* cubic calcium titanium oxide in Pm-3m: DFT (PBE) hole effective mass (harmonic mean over directions) 1.161 m₀
* α-Si3N4 in P31c, -0.5% biaxial strain in the (0001) plane: DFT (PBEsol) hole effective mass (harmonic mean over directions) 1.394 m₀, E(ε) − E(0) 0.845 meV per atom, average in-plane stress (tensile positive) -2.400 GPa
* WMoS3Se, 2D slab, uniaxial ΔL/L0 = -0.8% along the in-plane direction orthogonal to a shortest lattice vector: GLLB-SC hole effective mass (harmonic mean over directions) 0.489 m₀
* Sc2InAl2N5 in Immm, uniaxially strained by +1.5% along [100]: DFT (r2SCAN) hole effective mass (harmonic mean over directions) 0.584 m₀, E(ε) − E(0) 2.883 meV per atom, longitudinal stress in uniaxial tension (+) or compression (−) 6.004 GPa
* Cd3HgS3Se in P3m1: revPBE (remark: doubtful: the gap is so narrow that the bands may be inverted) hole effective mass (harmonic mean over directions) 0.130 m₀
* Ba2TiPbO6 in Amm2: DFT (PBEsol) (remark: doubtful) hole effective mass (harmonic mean over directions) 0.909 m₀
* NaH in Fm-3m, -1.2% uniaxial strain along [001]: PBE+D3(BJ) (remark: doubtful) hole effective mass (harmonic mean over directions) 1.479 m₀
* LiBiO3 in R-3c: DFT (PBEsol) (remark: doubtful) hole effective mass (harmonic mean over directions) 2.630 m₀
* GaAl2N3 in C222, at 7.5 GPa: DFT (PBEsol) hole effective mass (harmonic mean over directions) 0.629 m₀
* PbTi2SiO8 in P3m1: DFT (PBEsol) (remark: doubtful) hole effective mass (harmonic mean over directions) 2.517 m₀
* KSrCO3F in P-6m2, lattice fixed to that of KCaCO3F: DFT (r2SCAN) (remark: doubtful) hole effective mass (harmonic mean over directions) 1.710 m₀
* GaAl4Sb5 in R3m: DFT-LDA hole effective mass (harmonic mean over directions) 0.144 m₀
* γ-tin(IV) nitride: DFT (PBEsol) (remark: doubtful) hole effective mass (harmonic mean over directions) 0.820 m₀
* LiNbO3-type ZnGeO3 in R3c, +2% biaxial strain in the (10-10) plane: DFT (PBE) hole effective mass (harmonic mean over directions) 2.328 m₀, E(ε) − E(0) 7.809 meV per atom, average in-plane stress (tensile positive) 6.324 GPa
* KMoS2 in P-1, +2% uniaxial strain along [100], other dimensions held: DFT (PBEsol) (remark: doubtful) hole effective mass (harmonic mean over directions) 1.854 m₀
* Cd2TeSe in P-4m2, -1.2% biaxial strain in the (110) plane: DFT (r2SCAN) hole effective mass (harmonic mean over directions) 0.217 m₀, E(ε) − E(0) 1.221 meV per atom, average in-plane stress (tensile positive) -0.512 GPa